Calculated properties

RbMgInCl6 [P312] | r²SCAN+SOC | SOC-induced valence-band spin splitting 18 meV | k-linear spin-splitting coefficient of the valence band 0.07 eV Å | spin-splitting energy ΔE (CB) 0.00 meV
K2CO3 [P21/c] | r²SCAN+SOC | SOC-induced valence-band spin splitting 0.00 meV | k-linear spin-splitting coefficient of the valence band 0.00 eV Å | spin-splitting energy ΔE (CB) 0.00 meV | conduction-band spin-splitting coefficient α 0.00 eV Å
La<sub>5</sub>Ge<sub>3</sub>N<sub>9</sub> [Aea2] | r²SCAN+SOC | SOC-induced valence-band spin splitting 0.00 meV | spin-splitting energy ΔE (CB) 0.00 meV
TaTiYO<sub>6</sub> [P2<sub>1</sub>/c] | r²SCAN+SOC | SOC-induced valence-band spin splitting 0.00 meV | k-linear spin-splitting coefficient of the valence band 0.00 eV Å | spin-splitting energy ΔE (CB) 0.00 meV | conduction-band spin-splitting coefficient α 0.00 eV Å